Compound	Space group	System	Method	Remark	Total magnetic moment per cell [Bohr magnetons]	Highest spin magnetic moment among all atomic sites [Bohr magnetons]
SnAl2O5	Cmcm, no. 63	neutral Al vacancy (V_Al), 48-atom cell	r²SCAN	-	3	0.735
SiO2	Ibam	Fe substituting for Si (site 2 of 2), 1 in 12	GGA-PBEsol	-	4	2.911
Mn3TeO8	C2/m, no. 12	N substitutional on O (N_O) (site 1 of 3), 4.17% N	HSE06	not the ground state	32	3.469
Mg3BN3	P4/mmm, no. 123	Fe substitutional on B (Fe_B), 1 in 8	TASK	-	1	2.762
NiMgP2O7	C2, no. 5	N substitutional on O (N_O) (site 1 of 4), 1 in 21	r²SCAN	-	6.999	1.753
brownmillerite-type Al2Ca2O5	-	Ti substitutional on Al (Ti_Al) (4-fold site), 1 in 8	LDA	-	1	0.918
Cr2MgTe4	Fd-3m, no. 227	neutral Cr vacancy (V_Cr), 28-atom cell	r²SCAN	-	18.09	3.308
Al3B3As4Sb2	P3m1, no. 156	S substitutional on As (S_As) (site 2 of 4), 1 in 12	mBEEF	doubtful	0.000	0.000
chalcopyrite CuBSe2	-	Pd substitutional on Cu (Pd_Cu), 25% Pd	AM05	doubtful	0.001	0.000
Hg2ZnS3	C2	Ga substituting for Hg, 12.5% Ga	LDA	doubtful: the moment doesn't fit the electron count, so bands are partly filled on this k-mesh	0.528	0.178
In6TeS2Se3	P3m1, no. 156	P substitutional on S (P_S) (site 1 of 2), 25% P	r2SCAN+D4	doubtful	0.163	0.062
Al2Bi2SrO7	R32, no. 155	Si substitutional on Bi (Si_Bi), 1 in 8	TASK	-	0.997	0.261
Ti3InN	R-3m	Se substituting for N, 1 in 7	SCAN+rVV10	doubtful: a missing or small moment may come from starting with too little spin, or none	0.104	0.024
V2FeAg2RbO8	P-3, no. 147	neutral Rb on the Ag site (Rb_Ag), 42-atom cell	GGA-PBEsol	not the ground state	15	3.788
Cu2ZnSnO4	Pmm2	In substituting for Cu (site 1 of 2), 1 in 8	rVV10	-	0.022	0.506
Cu2AgPS4	Pmn21, no. 31	Br substitutional on S (Br_S) (site 1 of 3), 1 in 16	GGA-PBEsol	-	0.998	0.159